| crystal | symmetry | system | functional | calculated smallest direct gap [eV] |
|---|---|---|---|---|
| Cs2LiSbBr6 | Amm2 | +2.25% shear strain between [001] and [100] | HSE06 | 0.940 |
| tetragonal SnSiC₂ | P4̄m2 | ε = +1.6% along [100], all other strain components zero | HSE06 | 2.591 |
| monoclinic Zn₂SSe | Cm | biaxially strained by +0.5% in the (100) plane | LDA | 1.458 |
| Ga₂SeS | - | free-standing 2D crystal | WC | 2.372 |